First-principles data

r2SCAN + T-matrix and Boltzmann transport run on IGZO [R3m, rhombohedral], lanthanum substitutional on gallium (La_Ga), ordered structure, neutral charge state, defect concentration 1×10²⁰ cm⁻³ (remark: this method missed its lab check; the real, disordered material conducts heat much less well) finished: mean phonon-defect scattering rate (1.5 THz) = 10 ns⁻¹
PBEsol (partly with r2SCAN force constants) + T-matrix and Boltzmann transport run on wurtzite zinc monoxide, cerium substitutional on zinc (Ce_Zn), 1E20 defects/cc, defect charge +2, free-carrier scattering off (remark: the same calculation in r2SCAN missed its lab check on dopants that give free carriers; the defect's scattering is probably a little low; the longest shear waves are probably too slow) finished: mean phonon-defect scattering rate (0.5 THz) = 0.67 ns⁻¹, mean phonon-defect scattering rate (1 THz) = 16 ns⁻¹
PBEsol (partly with r2SCAN force constants) + T-matrix and Boltzmann transport run on wurtzite aluminium nitride [P63mc, hexagonal], interstitial magnesium atom (Mg_i), charge q = 0, n_def = 1×10²⁰ cm⁻³ (remark: the same calculation in r2SCAN missed its lab check) finished: mean phonon-defect scattering rate (2 THz) = 2.1 ns⁻¹, mean phonon-defect scattering rate (3 THz) = 16 ns⁻¹, mean phonon-defect scattering rate (4 THz) = 200 ns⁻¹, mean phonon-defect scattering rate (6 THz) = 240 ns⁻¹, mean phonon-defect scattering rate (8 THz) = 240 ns⁻¹, mean phonon-defect scattering rate (12 THz) = 270 ns⁻¹
PBEsol (partly with r2SCAN force constants) + T-matrix and Boltzmann transport run on zinc-blende boron monophosphide, interstitial cobalt atom (Co_i), charge state +1, 2 unpaired electrons, free-carrier scattering neglected, defect concentration 1 × 10²⁰ cm⁻³ (remark: the same calculation in r2SCAN missed its lab check on dopants that give free carriers; leaves out scattering by the defect's spin or reorientation; from a small supercell, whose images affect the defect strongly) finished: mean phonon-defect scattering rate (1.5 THz) = 0.16 ns⁻¹, mean phonon-defect scattering rate (2 THz) = 0.57 ns⁻¹, mean phonon-defect scattering rate (3 THz) = 4.5 ns⁻¹, mean phonon-defect scattering rate (4 THz) = 34 ns⁻¹, mean phonon-defect scattering rate (6 THz) = 140 ns⁻¹, mean phonon-defect scattering rate (8 THz) = 84 ns⁻¹
r2SCAN + T-matrix and Boltzmann transport run on diamond cubic elemental silicon [Fd-3m, cubic], substitutional sulfur (S_Si), charge q = 0, n_def = 1×10²⁰ cm⁻³ (remark: this method missed its lab check; rough, as its electronic state depends on the k-points; sensitive to a small gap between the defect's levels) finished: mean phonon-defect scattering rate (1 THz) = 1.4 ns⁻¹, mean phonon-defect scattering rate (1.5 THz) = 11 ns⁻¹, mean phonon-defect scattering rate (2 THz) = 71 ns⁻¹, mean phonon-defect scattering rate (3 THz) = 240 ns⁻¹, mean phonon-defect scattering rate (4 THz) = 130 ns⁻¹, mean phonon-defect scattering rate (6 THz) = 120 ns⁻¹
PBEsol (partly with r2SCAN force constants) + T-matrix and Boltzmann transport run on wurtzite gallium mononitride [P63mc, hexagonal], rhenium substitutional on gallium (Re_Ga), charge state +2, 2 unpaired electrons, free-carrier scattering neglected, defect concentration 1 × 10²⁰ cm⁻³ (remark: the same calculation in r2SCAN missed its lab check on dopants that give free carriers; the defect's scattering is probably a little low; leaves out scattering by the defect's spin or reorientation; from a small supercell, whose images affect the defect strongly) finished: mean phonon-defect scattering rate (1 THz) = 0.23 ns⁻¹, mean phonon-defect scattering rate (1.5 THz) = 1.6 ns⁻¹, mean phonon-defect scattering rate (2 THz) = 10 ns⁻¹, mean phonon-defect scattering rate (3 THz) = 160 ns⁻¹, mean phonon-defect scattering rate (4 THz) = 61 ns⁻¹, mean phonon-defect scattering rate (6 THz) = 62 ns⁻¹